| formula | space group | system | lab value | functional | result |
|---|---|---|---|---|---|
| IrSb2 | P2_1/c, #14 | - | - | r²SCAN | ΔE_f -0.43 eV atom⁻¹ |
| ordered Bi2Te1.5S1.5 | R-3m, #166 | (0001) surface plane | - | r2SCAN+rVV10 | surface energy per unit area 0.15 J/m2 |
| sulvanite-type Cu3TaSe4 | - | - | band gap = 2.35 eV (sulvanite) | HSE | computed minimum vertical gap between the valence and conduction bands 2.99 eV; computed energy gap including spin-orbit interaction 2.39 eV |
| tetragonal PtO | - | O_i | - | r²SCAN | relaxation volume of one O interstitial 12.8 Å³; change in the cell's net magnetic moment due to a single oxygen interstitial 0.00 μ_B |
| Sc2TiN3 | P-3m1, #164 | - | - | r2SCAN+rVV10 | volume per atom 10.6 A^3/atom |
| Pd13Hg3 | Amm2, #38 | - | - | r²SCAN | net spin moment 0.00 μB/atom |
| Cu2ZnO4 | I41/amd | - | - | r²SCAN | net spin moment 0.00 μB/atom |
| MgCoAs2O7 | P2_1/c, #14 | - | - | r2SCAN+U | site magnetic moment (max.) 2.57 μ_B; saturation magnetisation μ_0M_s 0.00 T; energy advantage of parallel spin alignment over the best alternative arrangement -1 meV per magnetic atom |